We ran r2SCAN meta-GGA on Pr2Ga in P63/mmc and found that its crystal density is 6.81 g/cm3, its energy above the lowest-energy combination of other phases is 56 meV per atom and its DOS(EF) is 1.23 per eV per atom.

When Ho2O2Se in P-3m1, trigonal is calculated with DFT (PBE), the crystal density is 8.50 g/cm3 and the energy above the lowest-energy combination of other phases is -78 meV per atom.

When ScRh2Si in Pnma, orthorhombic is calculated with DFT (PBE), the crystal density is 7.47 g/cm3, the energy above the lowest-energy combination of other phases is -29 meV per atom, the cohesive energy per atom is 6.04 eV/atom and the DOS(EF) is 0.52 per eV per atom.

When VTcCl6 in P-31c, trigonal is calculated with r2SCAN+U+rVV10, the crystal density is 3.31 g/cm3 and the energy above the lowest-energy combination of other phases is -44 meV per atom.

When CaAlGeH in P3m1, trigonal is calculated with r2SCAN+rVV10, the crystal density is 3.33 g/cm3, the energy above the lowest-energy combination of other phases is -1 meV per atom and the cohesive energy per atom is 3.65 eV/atom.

When Tl3SbSe4 in I-43m, cubic is calculated with r2SCAN+rVV10, the crystal density is 7.17 g/cm3, the energy above the lowest-energy combination of other phases is 28 meV per atom and the cohesive energy per atom is 2.93 eV/atom.

We ran rev-vdW-DF2 on CuSnF3 in R3m, rhombohedral and found that its crystal density is 5.40 g/cm3 and its energy above the lowest-energy combination of other phases is 216 meV per atom.

We ran r2SCAN meta-GGA on RhGe3BAs4 in P1, triclinic and found that its crystal density is 6.34 g/cm3, its energy above the lowest-energy combination of other phases is 48 meV per atom and its cohesive energy per atom is 4.07 eV/atom.

When FeCrO2(OH)2 in P21, monoclinic is calculated with r2SCAN+U, the crystal density is 4.46 g/cm3 and the energy above the lowest-energy combination of other phases is 3 meV per atom.

We ran r2SCAN meta-GGA on KNaIn2Te4 in I422, tetragonal and found that its crystal density is 4.96 g/cm3 and its cohesive energy per atom is 2.79 eV/atom.

When VS in P63/mmc, hexagonal is calculated with DFT (PBE), the crystal density is 5.20 g/cm3, the energy above the lowest-energy combination of other phases is 75 meV per atom, the cohesive energy per atom is 5.12 eV/atom and the DOS(EF) is 0.76 per eV per atom. Measurements on VS (phase not stated) find a density of 4.89 g/cm³ (specific gravity).

We ran DFT (PBE) on SrBe2As2 in P-3m1, trigonal and found that its crystal density is 4.41 g/cm3 and its cohesive energy per atom is 3.58 eV/atom.

We ran DFT (PBE) on rocksalt UN and found that its crystal density is 14.50 g/cm3, its energy above the lowest-energy combination of other phases is -156 meV per atom, its cohesive energy per atom is 7.06 eV/atom and its DOS(EF) is 1.90 per eV per atom. Experiment gives it a density of 14420 kg/m³ (fcc, 298 K, theoretical density) and a cohesive energy of 6.68 eV per atom (cubic, atomization enthalpy at 298 K, thermochemical cycle).

When Rh3PtAl4 in I4/mmm, tetragonal is calculated with r2SCAN meta-GGA, the crystal density is 9.39 g/cm3, the energy above the lowest-energy combination of other phases is 40 meV per atom, the cohesive energy per atom is 5.66 eV/atom and the DOS(EF) is 0.26 per eV per atom.

When OsVO4 in I41md is calculated with r2SCAN meta-GGA, the crystal density is 8.28 g/cm3, the energy above the lowest-energy combination of other phases is -16 meV per atom and the cohesive energy per atom is 5.89 eV/atom.

We ran r2SCAN meta-GGA on Li3MnP2 in I-42d and found that its crystal density is 2.35 g/cm3, its energy above the lowest-energy combination of other phases is 52 meV per atom, its cohesive energy per atom is 3.15 eV/atom and its DOS(EF) is 0.21 per eV per atom.

We ran r2SCAN+U on MgMoO4 in P3121, trigonal and found that its crystal density is 2.58 g/cm3 and its energy above the lowest-energy combination of other phases is 71 meV per atom.

When NaPbLaF6 in P3, trigonal is calculated with r2SCAN+rVV10, the crystal density is 6.27 g/cm3, the energy above the lowest-energy combination of other phases is -5 meV per atom and the cohesive energy per atom is 5.09 eV/atom.

We ran r2SCAN meta-GGA on Sr2LuAlO5 in Ima2, orthorhombic and found that its crystal density is 5.80 g/cm3, its energy above the lowest-energy combination of other phases is 44 meV per atom and its cohesive energy per atom is 6.20 eV/atom.

When Au3SBr in R3m, rhombohedral is calculated with r2SCAN+rVV10, the crystal density is 9.37 g/cm3, the energy above the lowest-energy combination of other phases is 129 meV per atom and the cohesive energy per atom is 3.15 eV/atom.

We ran r2SCAN meta-GGA on GaVO4 in Cmcm, orthorhombic (no spin) and found that its crystal density is 4.46 g/cm3 and its cohesive energy per atom is 5.48 eV/atom.

When SrCuSb in P63/mmc is calculated with r2SCAN meta-GGA, the crystal density is 5.79 g/cm3, the energy above the lowest-energy combination of other phases is -55 meV per atom and the cohesive energy per atom is 3.58 eV/atom.

When YCrAc2O6 in P21/c, monoclinic is calculated with r2SCAN+U, the crystal density is 8.13 g/cm3 and the energy above the lowest-energy combination of other phases is 40 meV per atom.

When LiMgVF7 in C2221, orthorhombic is calculated with PBE+U, the crystal density is 3.05 g/cm3.